Computed values

| Crystal | Symmetry | System | Method | Surface energy [J/m2] |
|---|---|---|---|---|
| Zr4Ge3Si5 | Amm2 | (100) surface | r²SCAN | 1.4 |